DFT results

We ran DFT (LDA) on ZnRbCO3F (P-6m2, hexagonal) and found that its conduction-band effective mass is 0.38 m0.